Computed values

Crystal	Symmetry	System	Theory	Remark	Result
Co-Ni-Cu compound CoNi2Cu	P4/mmm	-	SevenNet-0 (machine-learned potential)	-	lowest q = 0 optical phonon frequency ν_opt (minus sign if imaginary) 108.6 cm-1
Zn-Ru-Ga compound ZnRuGa	Pmmm	-	SOGGA	-	average DOS within approximately ±0.2 eV of the Fermi level 0.495 states/eV per atom; mean Fermi speed 5.815 10⁵ m/s; arithmetic mean of the Voigt and Reuss shear moduli 64.29 GPa; Hill-averaged Young's modulus 167.6 GPa; intraband plasma frequency ω_p (isotropic average) 5.911 eV; (ρλ)_avg over directions 10.47 10⁻¹⁶ Ω m²
Ba-Mg-Zn-Al compound BaMgZn2Al2	P-3m1	-	HSE06	doubtful: it includes the strain energy of another functional's geometry	ΔH_f -0.18 eV per atom
Ca3S2Te	P-3m1	ε_biax = -2.25% in the (0001) plane, all other strains zero	r2SCAN	-	calculated energy band gap 1.37 eV
InGaAsP	Cc	-	HSE06	-	enthalpy of mixing ΔH_mix from the I-42d end members InGaP2 and InGaAs2 3.462 meV atom⁻¹
Zr-Cu-Sn compound ZrCuSn	P6_3mc	+0.5% isotropic strain within the (0001) plane	r2SCAN	-	mean atomic volume 18.9 A^3/atom
Cd-Rh-Ni-Tl compound CdRhNiTl	F-43m	-	rSCAN	-	average DOS within approximately ±0.2 eV of the Fermi level 0.621 states/eV per atom; mean Fermi speed 4.547 10⁵ m/s
Ba-Sr-In compound BaSrIn	F-43m	-	PBEsol	-	elastic stiffness c44 7.39 GPa; intraband plasma frequency ω_p (isotropic average) 2.271 eV; (ρλ)_avg over directions 27.73 10⁻¹⁶ Ω m²; VRH Poisson's ratio 0.291; longitudinal wave velocity of the polycrystalline aggregate 2.771 km/s; shear sound speed (polycrystalline) 1.505 km/s